Simulation summary

Compound & Space group & Case & Functional & Remark & Result \\
\hline
HfTiSi$_4$ & C2/m & (001)-oriented surface, thickness t = 6.4 Å & PBEsol & - & WF 4.81 eV \\
O3-LiMoO$_2$ & - & (11$\bar{2}$0)-oriented surface, thickness t = 8.3 Å & PBE & doubtful: it includes the strain energy of another functional's geometry & specific surface energy 1.49 J m⁻² \\
Ni$_3$Au$_2$Ag$_3$Sn$_4$ & P2/m & - & PBE & - & atomic volume 18.4 A^3/atom \\
H$_4$MnO$_2$Cl$_2$ & C2/m & - & PBEsol & not the ground state & largest on-site spin moment 4.456 Bohr magnetons \\